{"formula": "kappa-carbide Co3AlC", "xc": "r2SCAN meta-GGA", "remark": "doubtful: the average over energy may be far from the value at the Fermi level itself, and can even change the other way", "DOS near EF (about ±0.2 eV) [states/eV per atom]": 0.523}
{"formula": "rhombohedral Hf2Zr2C3N", "sg": "R-3m, #166", "case": "+1.6% biaxial strain in the (10-10) plane, other dimensions held", "xc": "WC", "DOS near EF (about ±0.2 eV) [states/eV per atom]": 0.175}
{"formula": "cubic Al3NiN", "sg": "Pm-3m, #221", "case": "on the lattice of Fe3NiN", "xc": "DFT (PBEsol)", "remark": "doubtful", "DOS near EF (about ±0.2 eV) [states/eV per atom]": 0.236}
{"formula": "orthorhombic ScTa2V", "sg": "Pmm2, #25", "xc": "DFT (PBEsol)", "DOS near EF (about ±0.2 eV) [states/eV per atom]": 1.144, "mean Fermi speed [10⁵ m/s]": 2.995}